First-principles data

Q: What does r2SCAN+rVV10 shifted to the HSE06 gap give for Rb$_3$Y$_2$InS$_6$ (space group C2/m)?
A: The refractive index at long wavelengths is 2.20, the electronic permittivity is 4.84, the refractive index at 589 nm is 2.32, the birefringence at long wavelengths is 0.103, the birefringence at 589 nm is 0.147 and the Abbe number is 12.

Task: estimate the r2SCAN+rVV10 shifted to the HSE06 gap result for C$_{20}$H$_{16}$ (space group P$\bar{1}$).
Answer: refractive index at long wavelengths 1.89, electronic permittivity 3.57, refractive index at 589 nm 1.96, birefringence at long wavelengths 0.326, birefringence at 589 nm 0.385 and Abbe number 16

Task: estimate the r2SCAN shifted to the HSE06 gap+SOC result for U3O8(OH)2 (space group P-1).
Answer: refractive index at long wavelengths 1.95, electronic permittivity 3.81, refractive index at 589 nm 2.01, birefringence at long wavelengths 0.087, birefringence at 589 nm 0.091 and Abbe number 23

Q: What does r2SCAN+rVV10 shifted to the HSE06 gap give for RbNaHg$_2$Br$_6$ (space group R$\bar{3}$)?
A: The refractive index at long wavelengths is 1.86, the electronic permittivity is 3.46, the refractive index at 589 nm is 1.93, the birefringence at long wavelengths is 0.030, the birefringence at 589 nm is 0.041 and the Abbe number is 17.

Q: What does r2SCAN shifted to the HSE06 gap give for LiGdS2 (space group R-3m)?
A: The refractive index at long wavelengths is 2.36, the electronic permittivity is 5.58, the refractive index at 589 nm is 2.50, the birefringence at long wavelengths is 0.104, the birefringence at 589 nm is 0.129 and the Abbe number is 13.

Q: What does r2SCAN+rVV10 shifted to the HSE06 gap give for C12H32Br2CoO10 (space group P-1)?
A: The refractive index at long wavelengths is 1.53, the electronic permittivity is 2.33, the refractive index at 589 nm is 1.54, the birefringence at long wavelengths is 0.050, the birefringence at 589 nm is 0.052 and the Abbe number is 79.

Task: estimate the r2SCAN shifted to the HSE06 gap result for LuAgSe$_2$ (space group P2$_1$2$_1$2$_1$).
Answer: refractive index at long wavelengths 2.72, electronic permittivity 7.39, refractive index at 589 nm 2.98, birefringence at long wavelengths 0.096, birefringence at 589 nm 0.107 and onset of direct absorption at 1 per μm 2.71 eV

Q: What does r2SCAN+U shifted to the HSE06 gap give for RaFe$_2$(PO$_4$)$_2$ (space group P$\bar{1}$)?
A: The refractive index at long wavelengths is 1.76, the electronic permittivity is 3.11, the refractive index at 589 nm is 1.79, the birefringence at long wavelengths is 0.025, the birefringence at 589 nm is 0.031 and the Abbe number is 42.

Task: estimate the r2SCAN+U shifted to the HSE06 gap result for Sr$_2$La$_2$MgMnO$_8$ (space group C2/m).
Answer: refractive index at long wavelengths 2.10, electronic permittivity 4.42, refractive index at 589 nm 2.18, birefringence at long wavelengths 0.051, birefringence at 589 nm 0.053 and onset of direct absorption at 1 per μm 2.85 eV

Task: estimate the r2SCAN shifted to the HSE06 gap result for Cs$_2$PuF$_6$ (space group P$\bar{3}$m1).
Answer: refractive index at long wavelengths 1.52, electronic permittivity 2.31, refractive index at 589 nm 1.53, birefringence at long wavelengths 0.033, birefringence at 589 nm 0.035 and Abbe number 78

Q: What does r2SCAN+rVV10 shifted to the HSE06 gap give for NaCuNpTe$_3$ (space group Cmcm)?
A: The refractive index at long wavelengths is 3.08, the electronic permittivity is 9.48, the refractive index at 589 nm is 3.13, the birefringence at long wavelengths is 0.355, the birefringence at 589 nm is 0.483 and the onset of direct absorption at 1 per μm is 1.43 eV.

Q: What does r2SCAN+rVV10 shifted to the HSE06 gap give for SmPoCl (space group P4/nmm)?
A: The refractive index at long wavelengths is 3.11, the electronic permittivity is 9.66, the refractive index at 589 nm is 3.68, the birefringence at long wavelengths is 0.290, the birefringence at 589 nm is 0.569 and the onset of direct absorption at 1 per μm is 1.06 eV.

Q: What does r2SCAN+rVV10 shifted to the HSE06 gap give for K2UAs2Se6 (space group P-1)?
A: The refractive index at long wavelengths is 2.44, the electronic permittivity is 5.98, the refractive index at 589 nm is 2.62, the birefringence at long wavelengths is 0.338, the birefringence at 589 nm is 0.445 and the onset of direct absorption at 1 per μm is 2.33 eV.

Task: estimate the r2SCAN shifted to the HSE06 gap result for Cs$_2$FeCr(CN)$_6$ (space group Fm$\bar{3}$m).
Answer: refractive index at long wavelengths 2.01, electronic permittivity 4.03, refractive index at 589 nm 1.68, onset of direct absorption at 1 per μm 1.86 eV, calculated onset above band gap 0.10 eV and onset of direct absorption at 10 per μm 1.87 eV

Task: estimate the r2SCAN+U shifted to the HSE06 gap result for Na$_2$MnIn$_2$O$_6$ (space group C2/m).
Answer: refractive index at long wavelengths 1.98, electronic permittivity 3.91, refractive index at 589 nm 2.05, birefringence at long wavelengths 0.193, birefringence at 589 nm 0.227 and Abbe number 18

Task: estimate the r2SCAN shifted to the HSE06 gap result for AlW$_4$Se$_8$ (space group F$\bar{4}$3m).
Answer: refractive index at long wavelengths 3.34, electronic permittivity 11.2, refractive index at 589 nm 3.76, onset of direct absorption at 1 per μm 1.05 eV, calculated onset above band gap 0.17 eV and onset of direct absorption at 10 per μm 1.31 eV

Q: What does r2SCAN shifted to the HSE06 gap give for AcGaZrO$_5$ (space group C2/c)?
A: The refractive index at long wavelengths is 1.93, the electronic permittivity is 3.72, the refractive index at 589 nm is 1.96, the birefringence at long wavelengths is 0.036, the birefringence at 589 nm is 0.036 and the Abbe number is 43.

Task: estimate the r2SCAN+U shifted to the HSE06 gap result for RbCoSbF6 (space group P3).
Answer: refractive index at long wavelengths 1.56, electronic permittivity 2.43, refractive index at 589 nm 1.58, birefringence at long wavelengths 0.069, birefringence at 589 nm 0.076 and Abbe number 42

Q: What does r2SCAN+rVV10 shifted to the HSE06 gap give for C$_4$H$_7$N$_3$O$_2$S (space group P2/c)?
A: The refractive index at long wavelengths is 1.85, the electronic permittivity is 3.41, the refractive index at 589 nm is 1.90, the birefringence at long wavelengths is 0.294, the birefringence at 589 nm is 0.331 and the Abbe number is 19.

Task: estimate the r2SCAN shifted to the HSE06 gap result for Rb$_2$Bi$_2$O$_5$ (space group P1).
Answer: refractive index at long wavelengths 1.91, electronic permittivity 3.65, refractive index at 589 nm 1.99, birefringence at long wavelengths 0.103, birefringence at 589 nm 0.126 and Abbe number 14

Q: What does r2SCAN shifted to the HSE06 gap give for double perovskite Sr$_2$YbNbO$_6$?
A: The refractive index at long wavelengths is 1.87, the electronic permittivity is 3.51, the refractive index at 589 nm is 1.89, the birefringence at long wavelengths is 0.006, the birefringence at 589 nm is 0.006 and the Abbe number is 59.

Task: estimate the r2SCAN shifted to the HSE06 gap result for KCuGaF6 (space group P21/c).
Answer: refractive index at long wavelengths 1.43, electronic permittivity 2.05, refractive index at 589 nm 1.44, birefringence at long wavelengths 0.034, birefringence at 589 nm 0.038 and Abbe number 85

Task: estimate the r2SCAN shifted to the HSE06 gap result for CdGeO$_3$ (space group C2/c).
Answer: refractive index at long wavelengths 1.86, electronic permittivity 3.47, refractive index at 589 nm 1.90, birefringence at long wavelengths 0.036, birefringence at 589 nm 0.035 and Abbe number 32

Q: What does r2SCAN+rVV10 shifted to the HSE06 gap give for ZnV$_2$O$_2$F$_8$ (space group P$\bar{1}$)?
A: The refractive index at long wavelengths is 1.67, the electronic permittivity is 2.79, the refractive index at 589 nm is 1.70, the birefringence at long wavelengths is 0.179, the birefringence at 589 nm is 0.187 and the Abbe number is 35.

Q: What does r2SCAN+rVV10 shifted to the HSE06 gap give for LiAg$_2$PdBr$_6$ (space group P1)?
A: The refractive index at long wavelengths is 2.62, the electronic permittivity is 6.87, the refractive index at 589 nm is 2.30, the birefringence at long wavelengths is 0.150, the birefringence at 589 nm is 0.697 and the onset of direct absorption at 1 per μm is 1.32 eV.

Q: What does r2SCAN+U shifted to the HSE06 gap give for NaTi$_8$O$_{13}$ (space group P1)?
A: The refractive index at long wavelengths is 2.38, the electronic permittivity is 5.67, the refractive index at 589 nm is 2.96, the birefringence at long wavelengths is 0.141, the birefringence at 589 nm is 0.830 and the onset of direct absorption at 1 per μm is 1.61 eV.

Q: What does r2SCAN shifted to the HSE06 gap give for TlAcTeO6 (space group P-31c)?
A: The refractive index at long wavelengths is 1.93, the electronic permittivity is 3.72, the refractive index at 589 nm is 1.97, the birefringence at long wavelengths is 0.065, the birefringence at 589 nm is 0.071 and the Abbe number is 31.

Task: estimate the r2SCAN shifted to the HSE06 gap result for BaZnOSe (space group P6$_3$mc).
Answer: refractive index at long wavelengths 2.19, electronic permittivity 4.81, refractive index at 589 nm 2.30, birefringence at long wavelengths 0.201, birefringence at 589 nm 0.266 and Abbe number 13

Q: What does r2SCAN+rVV10 shifted to the HSE06 gap give for Mg$_5$O$_4$(OH)$_2$ (space group P$\bar{3}$m1)?
A: The refractive index at long wavelengths is 1.64, the electronic permittivity is 2.70, the refractive index at 589 nm is 1.66, the birefringence at long wavelengths is 0.017, the birefringence at 589 nm is 0.016 and the Abbe number is 68.

Task: estimate the r2SCAN+U shifted to the HSE06 gap result for Li$_2$SrVCl$_6$ (space group R3).
Answer: refractive index at long wavelengths 1.71, electronic permittivity 2.91, refractive index at 589 nm 1.73, birefringence at long wavelengths 0.004, birefringence at 589 nm 0.004 and Abbe number 48

Q: What does r2SCAN+rVV10 shifted to the HSE06 gap give for NaAlTe$_2$ (space group I$\bar{4}$2d)?
A: The refractive index at long wavelengths is 2.37, the electronic permittivity is 5.61, the refractive index at 589 nm is 2.55, the birefringence at long wavelengths is 0.080, the birefringence at 589 nm is 0.078 and the Abbe number is 10.

Q: What does r2SCAN shifted to the HSE06 gap give for CeRh$_2$O$_5$ (space group Pnma)?
A: The refractive index at long wavelengths is 3.02, the electronic permittivity is 9.11, the refractive index at 589 nm is 4.17, the birefringence at long wavelengths is 0.083, the birefringence at 589 nm is 0.512 and the onset of direct absorption at 1 per μm is 2.00 eV.